First-principles data

r2SCAN meta-GGA gives Sn5AsP4 [Immm] a number of electrons in occupied 5s states per Sn atom of 1.5, an occupied Sn 5s band centre relative to EF of -6.96 eV, a number of electrons in occupied 5p states per Sn atom of 2.1, a number of electrons in occupied 4s states per As atom of 1.7, an occupied As 4s band centre relative to EF of -10.98 eV and a number of electrons in occupied 4p states per As atom of 3.6. r2SCAN+rVV10 predicts that C18H2BrClF10 [P-1] has a number of electrons in occupied 3p states per Cl atom of 5.0, a VBM-referenced center of mass of the occupied Cl 3p partial DOS of -2.92 eV, a number of electrons in occupied 2p states per F atom of 5.2 and a VBM-referenced center of mass of the occupied F 2p partial DOS of -6.18 eV. r2SCAN meta-GGA predicts that AcIrH4 [C2/c] has a number of electrons in occupied 6d states per Ac atom of 1.8, a VBM-referenced center of mass of the occupied Ac 6d partial DOS of -2.67 eV, a number of electrons in occupied 5f states per Ac atom of 0.5, a VBM-referenced center of mass of the occupied Ac 5f partial DOS of -1.80 eV, a number of electrons in occupied 5d states per Ir atom of 8.1 and a VBM-referenced center of mass of the occupied Ir 5d partial DOS of -1.17 eV. r2SCAN+U predicts that LiBaCoF6 [P21/c, monoclinic] has a number of electrons in occupied 5p states per Ba atom of 6.0, a VBM-referenced center of mass of the occupied Ba 5p partial DOS of -8.89 eV, a number of electrons in occupied 3d states per Co atom of 6.6, a VBM-referenced center of mass of the occupied Co 3d partial DOS of -4.12 eV, a number of electrons in occupied 2p states per F atom of 5.7 and a VBM-referenced center of mass of the occupied F 2p partial DOS of -1.90 eV. r2SCAN meta-GGA predicts that LiYbAlCl6 [P-31c, trigonal] has a number of electrons in occupied 5d states per Yb atom of 0.8, a VBM-referenced center of mass of the occupied Yb 5d partial DOS of -6.26 eV, a number of electrons in occupied 4f states per Yb atom of 14, a VBM-referenced center of mass of the occupied Yb 4f partial DOS of -0.03 eV, a number of electrons in occupied 3p states per Al atom of 0.8 and a VBM-referenced center of mass of the occupied Al 3p partial DOS of -7.48 eV. r2SCAN meta-GGA predicts that Sr3Pt8Bi [R3m, rhombohedral] has a number of electrons in occupied 5d states per Pt atom of 9.1, an occupied Pt 5d band centre relative to EF of -3.11 eV, a number of electrons in occupied 6s states per Bi atom of 1.9, an occupied Bi 6s band centre relative to EF of -11.27 eV, a number of electrons in occupied 6p states per Bi atom of 3.2 and an occupied Bi 6p band centre relative to EF of -3.76 eV. r2SCAN+U predicts that Ba2CuTeO6 [I4/mmm, tetragonal] has a number of electrons in occupied 5p states per Ba atom of 5.9, a VBM-referenced center of mass of the occupied Ba 5p partial DOS of -10.42 eV, a number of electrons in occupied 3d states per Cu atom of 9.2, a VBM-referenced center of mass of the occupied Cu 3d partial DOS of -3.79 eV, a number of electrons in occupied 5s states per Te atom of 0.7 and a VBM-referenced center of mass of the occupied Te 5s partial DOS of -9.50 eV. r2SCAN meta-GGA gives Rh12Ir3Cu [P4/mmm, tetragonal] a number of electrons in occupied 4d states per Rh atom of 8.2, an occupied Rh 4d band centre relative to EF of -3.15 eV, a number of electrons in occupied 5d states per Ir atom of 7.8, an occupied Ir 5d band centre relative to EF of -3.63 eV, a number of electrons in occupied 3d states per Cu atom of 9.7 and an occupied Cu 3d band centre relative to EF of -2.70 eV.